First-principles data

| Formula | Functional | avg. Bader charge (Er) [e] | avg. Bader charge (Pd) [e] | avg. Bader charge (Sb) [e] |
|---|---|---|---|---|
| half-Heusler ErPdSb | r2SCAN | 1.67 | -1.04 | -0.63 |